Computed values

r2SCAN run on diamond cubic Si (Fd-3m, cubic), strontium substitutional finished: distance from the Sr atom to its nearest neighbour, Si (charge +2) = 2.81 Å, displacement of the Sr atom from the lattice site (charge +2) = 1.18 Å, distance from the Sr atom to its nearest neighbour, Si (charge +1) = 2.81 Å, displacement of the Sr atom from the lattice site (charge +1) = 1.19 Å, distance from the Sr atom to its nearest neighbour, Si (charge 0) = 2.83 Å, displacement of the Sr atom from the lattice site (charge 0) = 1.20 Å